Calculated properties

| Formula | Space group | Theory | Result |
|---|---|---|---|
| Y6Te2Se | C2/m, no. 12 | r2SCAN+rVV10 | number of electrons in occupied 4d states per Y atom 2.2; centroid of the occupied Y 4d PDOS (EF = 0) -1.75 eV; number of electrons in occupied 5s states per Te atom 1.6; centroid of the occupied Te 5s PDOS (EF = 0) -12.61 eV; number of electrons in occupied 5p states per Te atom 4.4; centroid of the occupied Te 5p PDOS (EF = 0) -4.40 eV |
| AgScSnTe3 | Cmcm | r2SCAN+rVV10 | number of electrons in occupied 4d states per Ag atom 9.8; barycentre of the filled part of the Ag 4d band referenced to the valence band edge Ev -4.80 eV; number of electrons in occupied 3d states per Sc atom 1.7; barycentre of the filled part of the Sc 3d band referenced to the valence band edge Ev -2.33 eV; number of electrons in occupied 5s states per Sn atom 1.9; barycentre of the filled part of the Sn 5s band referenced to the valence band edge Ev -6.43 eV |
| LaNiPtSn2 | P2_1/m, no. 11 | r2SCAN | number of electrons in occupied 5d states per Pt atom 9.0; centroid of the occupied Pt 5d PDOS (EF = 0) -3.72 eV; number of electrons in occupied 5s states per Sn atom 1.4; centroid of the occupied Sn 5s PDOS (EF = 0) -7.88 eV; number of electrons in occupied 5p states per Sn atom 2.8; centroid of the occupied Sn 5p PDOS (EF = 0) -3.24 eV |
| RbOsO3 | P6_3/mmc, no. 194 | r2SCAN | number of electrons in occupied 4p states per Rb atom 6.0; barycentre of the filled part of the Rb 4p band referenced to the valence band edge Ev -9.99 eV; number of electrons in occupied 5d states per Os atom 5.4; barycentre of the filled part of the Os 5d band referenced to the valence band edge Ev -4.30 eV; number of electrons in occupied 2p states per O atom 4.9; barycentre of the filled part of the O 2p band referenced to the valence band edge Ev -3.76 eV |
| Sc3Zr3MnTe2 | P-62m, no. 189 | r2SCAN | number of electrons in occupied 5s states per Te atom 1.7; centroid of the occupied Te 5s PDOS (EF = 0) -12.87 eV; number of electrons in occupied 5p states per Te atom 4.5; centroid of the occupied Te 5p PDOS (EF = 0) -4.72 eV |
| BiMn(BO3)2 | P-1, no. 2 | r2SCAN+U | number of electrons in occupied 2p states per B atom 1.0; barycentre of the filled part of the B 2p band referenced to the valence band edge Ev -5.64 eV; number of electrons in occupied 2p states per O atom 5.0; barycentre of the filled part of the O 2p band referenced to the valence band edge Ev -4.11 eV |
| Hf4AuC2Sb | P-6m2, no. 187 | r2SCAN | number of electrons in occupied 5s states per Sb atom 1.5; centroid of the occupied Sb 5s PDOS (EF = 0) -10.32 eV; number of electrons in occupied 5p states per Sb atom 3.4; centroid of the occupied Sb 5p PDOS (EF = 0) -4.02 eV |
| AgInGe2O6 | C2/c, no. 15 | r2SCAN | number of electrons in occupied 4s states per Ge atom 0.6; barycentre of the filled part of the Ge 4s band referenced to the valence band edge Ev -8.80 eV; number of electrons in occupied 4p states per Ge atom 1.0; barycentre of the filled part of the Ge 4p band referenced to the valence band edge Ev -5.60 eV; number of electrons in occupied 2p states per O atom 5.0; barycentre of the filled part of the O 2p band referenced to the valence band edge Ev -4.00 eV |
| Pt2RhAl | Cmmm, no. 65 | r2SCAN | number of electrons in occupied 5d states per Pt atom 8.9; centroid of the occupied Pt 5d PDOS (EF = 0) -4.02 eV; number of electrons in occupied 4d states per Rh atom 8.3; centroid of the occupied Rh 4d PDOS (EF = 0) -2.72 eV; number of electrons in occupied 3p states per Al atom 2.2; centroid of the occupied Al 3p PDOS (EF = 0) -4.98 eV |
| Zr3FeGa3Ge2 | P-62m, no. 189 | r2SCAN | number of electrons in occupied 4p states per Ga atom 2.2; centroid of the occupied Ga 4p PDOS (EF = 0) -4.27 eV; number of electrons in occupied 4s states per Ge atom 1.2; centroid of the occupied Ge 4s PDOS (EF = 0) -9.82 eV; number of electrons in occupied 4p states per Ge atom 3.0; centroid of the occupied Ge 4p PDOS (EF = 0) -3.90 eV |
| PtGeSe | P2_1/c, no. 14 | r2SCAN | number of electrons in occupied 5d states per Pt atom 8.8; centroid of the occupied Pt 5d PDOS (EF = 0) -4.17 eV; number of electrons in occupied 4s states per Ge atom 1.5; centroid of the occupied Ge 4s PDOS (EF = 0) -9.01 eV; number of electrons in occupied 4p states per Ge atom 2.5; centroid of the occupied Ge 4p PDOS (EF = 0) -4.07 eV |
| Y2CrTiO6 | P21/c | r2SCAN+U | number of electrons in occupied 4d states per Y atom 1.2; barycentre of the filled part of the Y 4d band referenced to the valence band edge Ev -5.46 eV; number of electrons in occupied 3d states per Cr atom 4.1; barycentre of the filled part of the Cr 3d band referenced to the valence band edge Ev -3.96 eV; number of electrons in occupied 3d states per Ti atom 2.1; barycentre of the filled part of the Ti 3d band referenced to the valence band edge Ev -3.66 eV |
| Sr2TaWO6 | Fm-3m, no. 225 | r2SCAN+U | number of electrons in occupied 5d states per W atom 4.0; barycentre of the filled part of the W 5d band referenced to the valence band edge Ev -3.83 eV; number of electrons in occupied 5d states per Ta atom 2.5; barycentre of the filled part of the Ta 5d band referenced to the valence band edge Ev -6.49 eV; number of electrons in occupied 2p states per O atom 5.1; barycentre of the filled part of the O 2p band referenced to the valence band edge Ev -5.22 eV |
| CaGa2Ge | Pnma, no. 62 | r2SCAN | number of electrons in occupied 4s states per Ga atom 1.2; centroid of the occupied Ga 4s PDOS (EF = 0) -6.79 eV; number of electrons in occupied 4p states per Ga atom 2.4; centroid of the occupied Ga 4p PDOS (EF = 0) -3.56 eV; number of electrons in occupied 4s states per Ge atom 1.4; centroid of the occupied Ge 4s PDOS (EF = 0) -8.75 eV |
| C4H6N8O8 | P2_1, no. 4 | r2SCAN+rVV10 | number of electrons in occupied 2p states per N atom 2.4; barycentre of the filled part of the N 2p band referenced to the valence band edge Ev -5.48 eV |
| Y2PdZn | P4/mmm, no. 123 | r2SCAN | number of electrons in occupied 4d states per Y atom 2.2; centroid of the occupied Y 4d PDOS (EF = 0) -2.01 eV; number of electrons in occupied 4d states per Pd atom 9.3; centroid of the occupied Pd 4d PDOS (EF = 0) -3.30 eV; number of electrons in occupied 3d states per Zn atom 9.9; centroid of the occupied Zn 3d PDOS (EF = 0) -7.31 eV |
| NaCdZr2F11 | C2/m, no. 12 | r2SCAN | number of electrons in occupied 4d states per Cd atom 9.9; barycentre of the filled part of the Cd 4d band referenced to the valence band edge Ev -4.11 eV; number of electrons in occupied 4d states per Zr atom 1.5; barycentre of the filled part of the Zr 4d band referenced to the valence band edge Ev -2.77 eV; number of electrons in occupied 2p states per F atom 5.6; barycentre of the filled part of the F 2p band referenced to the valence band edge Ev -1.65 eV |
| Sr4V3O10 | Immm, no. 71 | r2SCAN+U | number of electrons in occupied 3d states per V atom 3.0; centroid of the occupied V 3d PDOS (EF = 0) -4.26 eV; number of electrons in occupied 2p states per O atom 5.1; centroid of the occupied O 2p PDOS (EF = 0) -4.09 eV |
| Zr2AtBr5 | Amm2, no. 38 | r2SCAN+rVV10 | number of electrons in occupied 4d states per Zr atom 2.8; number of electrons in occupied 6p states per At atom 5.2; barycentre of the filled part of the At 6p band referenced to the valence band edge Ev -3.40 eV; number of electrons in occupied 4p states per Br atom 5.3; barycentre of the filled part of the Br 4p band referenced to the valence band edge Ev -4.78 eV |
| Mg5Zn3 | C2/m, no. 12 | r2SCAN | number of electrons in occupied 3d states per Zn atom 10; centroid of the occupied Zn 3d PDOS (EF = 0) -7.65 eV |
| CaAg12 | I4/mmm, no. 139 | r2SCAN | number of electrons in occupied 4d states per Ag atom 9.9; centroid of the occupied Ag 4d PDOS (EF = 0) -4.78 eV |
| WNi9Ge2 | P4/mmm, no. 123 | r2SCAN | number of electrons in occupied 4p states per Ge atom 3.1; centroid of the occupied Ge 4p PDOS (EF = 0) -5.14 eV |
| Tl3TiF6 | Immm, no. 71 | r2SCAN+U | number of electrons in occupied 2p states per F atom 5.6; barycentre of the filled part of the F 2p band referenced to the valence band edge Ev -5.71 eV |
| Sr2Pt4CuAl3 | P-4m2, no. 115 | r2SCAN | number of electrons in occupied 5d states per Pt atom 9.2; centroid of the occupied Pt 5d PDOS (EF = 0) -3.65 eV; number of electrons in occupied 3d states per Cu atom 9.8; centroid of the occupied Cu 3d PDOS (EF = 0) -2.50 eV; number of electrons in occupied 3p states per Al atom 2.2; centroid of the occupied Al 3p PDOS (EF = 0) -3.39 eV |
| Sc2O3 | R-3, no. 148 | r2SCAN | number of electrons in occupied 3d states per Sc atom 1.2; barycentre of the filled part of the Sc 3d band referenced to the valence band edge Ev -2.08 eV; number of electrons in occupied 2p states per O atom 5.0; barycentre of the filled part of the O 2p band referenced to the valence band edge Ev -1.57 eV |
| AuIn4 | Ccce, no. 68 | r2SCAN | number of electrons in occupied 5d states per Au atom 9.5; centroid of the occupied Au 5d PDOS (EF = 0) -5.26 eV; number of electrons in occupied 5s states per In atom 1.3; centroid of the occupied In 5s PDOS (EF = 0) -4.95 eV; number of electrons in occupied 5p states per In atom 1.8; centroid of the occupied In 5p PDOS (EF = 0) -3.37 eV |
| Ni6AlSn | P4/mmm, no. 123 | r2SCAN | number of electrons in occupied 3d states per Ni atom 8.9; centroid of the occupied Ni 3d PDOS (EF = 0) -1.93 eV; number of electrons in occupied 3p states per Al atom 2.4; centroid of the occupied Al 3p PDOS (EF = 0) -4.28 eV; number of electrons in occupied 5s states per Sn atom 1.5; centroid of the occupied Sn 5s PDOS (EF = 0) -8.46 eV |
| Sr2MoO4 | Immm, no. 71 | r2SCAN+U | number of electrons in occupied 4d states per Mo atom 3.8; centroid of the occupied Mo 4d PDOS (EF = 0) -4.38 eV; number of electrons in occupied 2p states per O atom 5.1; centroid of the occupied O 2p PDOS (EF = 0) -4.04 eV |
| CaReO4 | Pbcn, no. 60 | r2SCAN | number of electrons in occupied 5d states per Re atom 4.1; barycentre of the filled part of the Re 5d band referenced to the valence band edge Ev -6.38 eV; number of electrons in occupied 2p states per O atom 4.9; barycentre of the filled part of the O 2p band referenced to the valence band edge Ev -4.98 eV |
| AgS4 | C2/m, no. 12 | r2SCAN+rVV10 | number of electrons in occupied 4d states per Ag atom 9.7; centroid of the occupied Ag 4d PDOS (EF = 0) -4.26 eV; number of electrons in occupied 3p states per S atom 4.2; centroid of the occupied S 3p PDOS (EF = 0) -4.15 eV |
| CsAgZnCl5 | C2/c, no. 15 | r2SCAN+rVV10 | number of electrons in occupied 3p states per Cl atom 5.6; barycentre of the filled part of the Cl 3p band referenced to the valence band edge Ev -1.96 eV |
| C15H17Cl2NO2 | P-1, no. 2 | r2SCAN+rVV10 | number of electrons in occupied 2p states per C atom 2.7; barycentre of the filled part of the C 2p band referenced to the valence band edge Ev -5.37 eV; number of electrons in occupied 1s states per H atom 0.7; barycentre of the filled part of the H 1s band referenced to the valence band edge Ev -5.57 eV; number of electrons in occupied 2p states per O atom 4.4; barycentre of the filled part of the O 2p band referenced to the valence band edge Ev -4.56 eV |